First-principles data

beta-Al2TiO5 (Cmcm), (011) surface, ending in O over TiO by r²SCAN → displacement of surface oxygen atoms away from the middle of the slab -0.14 Å
Ba3CaZn2 (P4mm), (100) surface, ending in half a plane of Ba2Zn over BaCaZn by r²SCAN → displacement of surface zinc atoms away from the middle of the slab -0.55 Å, displacement of surface barium atoms away from the middle of the slab 0.00 Å
triclinic C$_6$H$_6$CdN$_{10}$O$_2$S (010) surface (P-1), H-terminated, with a half-occupied layer of H and O beneath by r²SCAN+rVV10 → displacement of surface hydrogen atoms away from the middle of the slab -0.03 Å
tetragonal ytterbium dicarbide (001) surface, C-terminated, with Yb beneath by r²SCAN → displacement of surface carbon atoms away from the middle of the slab -0.02 Å
Heusler HoPd2Sn, (111) facet, terminated by a half-occupied layer of Ho over Pd by r²SCAN → displacement of surface holmium atoms away from the middle of the slab -0.21 Å
double perovskite NaBa$_2$ReO$_6$ (100) surface, terminated by a half-occupied layer of Ba, with O beneath by r²SCAN → displacement of surface barium atoms away from the middle of the slab -0.44 Å
orthorhombic gallium (001) surface (Cmce), Ga-terminated, with Ga beneath by r²SCAN → displacement of surface gallium atoms away from the middle of the slab -0.29 Å
antifluorite Rb2Se (Fm-3m), (110) surface, ending in half a plane of Rb2Se over Rb2Se by r²SCAN+rVV10 → displacement of surface rubidium atoms away from the middle of the slab -0.02 Å, displacement of surface selenium atoms away from the middle of the slab -0.20 Å